| Compound | Space group | Case | experiment | Functional | Remark | Result |
|---|---|---|---|---|---|---|
| PtGe2 | Pnnm | (0 1 0) face, t_film = 12.6 Å | - | rSCAN | - | electronic density of states near the Fermi level (within about 0.2 eV) 0.425 states/eV per atom |
| La2RuFeSi2 | P-4m2 | neutral La-site vacancy, pure-element reservoirs, 24-atom supercell | - | MACE-MPA-0 (machine-learned potential) | - | formation energy E_f 2.69 eV |
| RhCo | P-6m2 | (11-20) face, t_film = 5.2 Å | - | DFT (LDA) | doubtful: it includes the strain energy of another functional's geometry | E_surf 3.22 J/m^2 |
| orthorhombic Ni3Sn2 | - | (0 0 1) face, t_film = 16.4 Å | - | DFT-PBE | - | work function 4.60 eV |
| NbCrC | P4/nmm | (1 0 0) face, t_film = 7.7 Å | - | DFT-PBEsol | - | electronic density of states near the Fermi level (within about 0.2 eV) 0.802 states/eV per atom |
| Cd2AsBr | R3m | Ga incorporated on the Cd sublattice (3-fold site), 1-in-14 replacement | - | DFT (LDA) | - | a-axis length 4.358 Å; c lattice constant 20.99 Å; average distance from the dopant site to its 3 nearest neighbors 2.387 Å; per-atom volume change ΔV/V0 -1.148 % |
| Ge2Si | I-4m2 | neutral Si-site vacancy, 30-atom supercell, Si-rich conditions | - | DFT-PBEsol | doubtful: it includes the strain energy of another functional's geometry | formation energy E_f 2.79 eV |
| HfSnS2Se2 | P2/m | - | - | PBE+D3(BJ) | - | minimum optical phonon frequency ω_min at the Γ point (imaginary modes negative) 40.54 cm⁻¹ |
| PbFCl-type BiOBr | - | freestanding sheet, 2-layer-thick film | bulk BiOBr (P4/nmm): smallest direct gap = 3.0 eV (293 K, optical absorption) | HSE06@PBE | - | calculated direct gap Eg,dir 3.579 eV |
| MgZnO2 | Cm | Cd incorporated on the Mg sublattice (site 2 of 3), 1-in-6 replacement | - | PET-MAD-S 1.6 (machine-learned potential) | - | substitution energy E_sub 3.57 eV |
| PtNiSi | F-43m | - | - | DFT-PBE | - | bulk modulus B 187 GPa |
| Sc3B2Al3N8 | Pm | - | - | DFT-PBEsol | - | direction-averaged hole mass mh (harmonic mean) 1.395 m_e |